DFT results

With HISS, we obtain for an ultrathin sheet of MnS2 (manganese disulfide) an ionization energy of 6.3 eV.

Calculations on a (110)-cut slab of Rb2TeO2F4 (thickness ≈ 10 Å, indexed as {10-10} in the underlying hexagonal cell, Tl substituted for the outermost Rb) with TASK yield an ionization energy of 6.8 eV.

Calculations on a (11-20) slab of SrAuAs (P-6m2, No. 187) (film thickness 8.9 Å) with N12-SX (remark: doubtful: this k-mesh is coarse for a metal) yield an ionization energy of 3.7 eV.

With EV93, we obtain for an ultrathin sheet of Mo3S2Se4 (remark: doubtful) an ionization energy of 4.9 eV.

Calculations on a (010) slab of HfSnO4 (P2/c, No. 13) (film thickness 11.5 Å) with LDA yield an ionization energy of 7.3 eV.

With r2SCAN, we obtain for a (001) slab of KHgSe (C2/m, No. 12) (film thickness 14.5 Å) an ionization energy of 3.4 eV.

With r2SCAN+SOC, we obtain for a (010) slab of α-osmium tetraphosphide (P21/c, No. 14) (film thickness 14.0 Å) an ionization energy of 5.6 eV.

With PBEsol+D3(BJ), we obtain for a (001) slab of K2MgH4 (I4/mmm, No. 139) (film thickness 6.7 Å) an ionization energy of 3.4 eV.

Calculations on a (100) slab of Cs2SnCl2At2 (I4/mmm, No. 139) (film thickness 11.1 Å) with PBEsol yield an ionization energy of 4.9 eV.

With r2SCAN+D3(BJ)-ATM, we obtain for a (101) slab of LaAuO (P4/nmm, No. 129) (film thickness 7.0 Å) an ionization energy of 4.1 eV.

With PBEsol, we obtain for a (010) slab of Mg3HfTi2N6 (C2/m, No. 12) (film thickness 13.8 Å) an ionization energy of 4.4 eV.

With N12-SX, we obtain for a (001) slab of antiferroelectric potassium cyanide (film thickness 10.5 Å) an ionization energy of 7.4 eV.

Calculations on the (110) surface of HgF2 (Fm-3m) (21.5 Å film) with r2SCAN+SOC yield an ionization energy of 7.4 eV.

With rev-vdW-DF2, we obtain for an ultrathin sheet of Hf3S4Se2 (P31m, No. 157) (layer count 3) (remark: doubtful) an ionization energy of 6.3 eV.

Calculations on a (110) slab of Tl2Pd3Se4 (Fmmm, No. 69) (film thickness 10.8 Å) with HSEsol yield an ionization energy of 5.4 eV.

Calculations on a (010) slab of Sr2InNbO6 (P21/c, No. 14) (film thickness 11.5 Å) with r2SCAN yield an ionization energy of 5.9 eV.

Calculations on the (110) surface of M-YTaO4 (C2/c) (14.2 Å film) with r2SCAN+rVV10 yield an ionization energy of 5.5 eV.

Calculations on a (100)-cut slab of CuAsSe2 (film thickness ~8 Å, plane indexed on the ordered lattice, Sb replacing the outermost As atoms) with HSE06 yield an ionization energy of 5.0 eV.

With HSE06, we obtain for the (11-20) surface of InAl4As4Sb (R3m) (8.3 Å film) an ionization energy of 5.6 eV.

With PBEsol, we obtain for a (100) slab of SrMgSi (Pnma, No. 62) (film thickness 7.7 Å) an ionization energy of 3.5 eV.

Calculations on a (100) slab of MgBeSn2As4 (I-4, No. 82) (film thickness 14.4 Å) with PBEsol yield an ionization energy of 4.7 eV.

With mBEEF, we obtain for a (110) slab of RbAuC2 (P4/mmm, No. 123) (film thickness 15.8 Å) an ionization energy of 5.0 eV.

With optPBE-vdW, we obtain for the (10-11) surface of Ti2SnO6 (P-31m) (12.4 Å film) an ionization energy of 7.6 eV.

With r2SCAN, we obtain for a (100) slab of CdSnO3 (cadmium metastannate) (Pnma, No. 62) (film thickness 8.4 Å) an ionization energy of 6.7 eV.

With PBEsol, we obtain for a (100)-cut slab of RbCaSb (~11 Å thick) an ionization energy of 3.3 eV.

With mTASK, we obtain for a (010) slab of RbBr2Cl (Cm, No. 8) (film thickness 7.7 Å) an ionization energy of 6.2 eV.

Calculations on a (100) slab of Ba2MgS2I2 (I4/mmm, No. 139) (film thickness 7.4 Å) with HSE06 yield an ionization energy of 4.8 eV.

With PBEsol+D3, we obtain for a (010) slab of ordered Mg0.5Hg0.5S (Cm, No. 8) (film thickness 10.3 Å) an ionization energy of 6.0 eV.

With TASK, we obtain for an ultrathin sheet of CoAsO4 (C2/m, No. 12) (layer count 4) an ionization energy of 7.5 eV.

With rVV10, we obtain for a sheet of Al3B5N5P3 (Cm) (1 layer) (remark: doubtful) an ionization energy of 5.0 eV.

Calculations on a (010) slab of Cd3S2Te (Imm2, No. 44) (film thickness 12.8 Å) with PBEsol yield an ionization energy of 5.3 eV.

With revTPSS, we obtain for a S_Te center in a sheet of WTe2 (tungsten ditelluride) (1 of 24 replaced) (remark: doubtful) an ionization energy of 4.9 eV.